Crystal; Space group; System; Method; Remark; Result
rhombohedral Li8IrO6; #148; oxygen-site phosphorus, 16.7% P-doped; r2SCAN meta-GGA; -; "DOS near E_F (about ±0.4 eV) 0.081 states/eV per atom; spin polarization near the Fermi level -6.39 %; net spin magnetisation per cell 2 μB; largest on-site spin moment 0.529 μB"
monoclinic TaSn2S3Se3; #8; -; MVS; doubtful: the average over energy may be far from the value at the Fermi level itself, and can even change the other way; DOS near E_F (about ±0.4 eV) 0.229 states/eV per atom
L12 TiRh3; -; rhodium-site yttrium, substituted fraction x = 1/24; r2SCAN meta-GGA; -; DOS near E_F (about ±0.4 eV) 0.795 states/eV per atom
hexagonal Mg3Ru2Ga3; #189; -; HISS; -; DOS near E_F (about ±0.4 eV) 0.348 states/eV per atom
AsP; P21/m; -; TASK; -; DOS near E_F (about ±0.4 eV) 0.108 states/eV per atom
rhombohedral Ga6AlAsSb6; #160; neutral oxygen interstitial defect, 42-atom simulation cell; HSE06 hybrid DFT; -; DOS near E_F (about ±0.4 eV) 0.103 states/eV per atom
orthorhombic Ag2Te2O7; #74; -; r2SCAN meta-GGA; -; DOS near E_F (about ±0.4 eV) 0.305 states/eV per atom
tetragonal Mg3ScPt12; #123; -; r2SCAN meta-GGA; -; DOS near E_F (about ±0.4 eV) 0.728 states/eV per atom
rhombohedral ordered Hf0.6Zr0.2Ti0.2N; #160; -; vdW-DF3-opt1; -; DOS near E_F (about ±0.4 eV) 0.331 states/eV per atom
orthorhombic VCoNi3Si7; #38; -; DFT-LDA; -; DOS near E_F (about ±0.4 eV) 0.393 states/eV per atom
hexagonal Zr4NiC3; #194; carbon-site chlorine (site 1 of 2), substituted fraction x = 1/18; DFT (PBEsol); -; DOS near E_F (about ±0.4 eV) 0.363 states/eV per atom
Y5Ge3; P63/mcm; Au substituting for Ge, 1 in 12; HSE06 hybrid DFT; -; DOS near E_F (about ±0.4 eV) 0.474 states/eV per atom
rhombohedral Nb2CrFe3; #166; chromium-site molybdenum, substituted fraction x = 1/4; DFT (PBEsol); -; DOS near E_F (about ±0.4 eV) 1.321 states/eV per atom
tetragonal Hf4CN2; #119; -; rev-vdW-DF2; -; DOS near E_F (about ±0.4 eV) 0.486 states/eV per atom
filled skutterudite LaPt4Ge12; -; neutral hydrogen interstitial defect, 34-atom simulation cell; DFT (PBEsol); -; DOS near E_F (about ±0.4 eV) 0.431 states/eV per atom
Ba2Sr3Al5Sn; P-6m2; Zn substituting for Al (3-fold site), 1 in 20; BEEF-vdW; doubtful; DOS near E_F (about ±0.4 eV) 0.412 states/eV per atom
SrIn5; F-43m; -; r2SCAN meta-GGA; -; DOS near E_F (about ±0.4 eV) 0.522 states/eV per atom
TiAl2; I41/amd; Sb substituting for Al (next to 8 Al and 4 Ti), 1 in 16; HSEsol; -; DOS near E_F (about ±0.4 eV) 0.388 states/eV per atom
ScPd2Cu; P4/mmm; Ag substituting for Cu, 1 in 8; r2SCAN meta-GGA; -; DOS near E_F (about ±0.4 eV) 0.377 states/eV per atom
FeAl6; Cmcm; -; optB88-vdW; -; DOS near E_F (about ±0.4 eV) 0.339 states/eV per atom
Rh3NiGa2; P4/mmm; Sn substituting for Ga, 1 in 8; HSE12; -; "DOS near E_F (about ±0.4 eV) 0.202 states/eV per atom; spin polarization near the Fermi level -30.87 %; net spin magnetisation per cell 6.91 μB; largest on-site spin moment 1.462 μB"
cubic CoAl2; #225; -; DFT (PBEsol); -; DOS near E_F (about ±0.4 eV) 0.595 states/eV per atom
La2BiO2; I4/mmm; Ca substituting for Bi, 1 in 5; r2SCAN meta-GGA; -; DOS near E_F (about ±0.4 eV) 0.075 states/eV per atom
hexagonal ScHfPd6; #194; neutral missing palladium atom (site 1 of 2), 32-atom simulation cell; HSE06 hybrid DFT; -; DOS near E_F (about ±0.4 eV) 0.211 states/eV per atom